DFT results

r2SCAN+rVV10 run on NbPd2Te3 in P21/m, No. 11 finished: field gradient Vzz (Nb) = 2.80 ×10²¹ V/m², field gradient's asymmetry (Nb) = 0.98, quadrupole coupling size (Nb) = 21.7 MHz, highest NQR line (Nb) = 3.31 MHz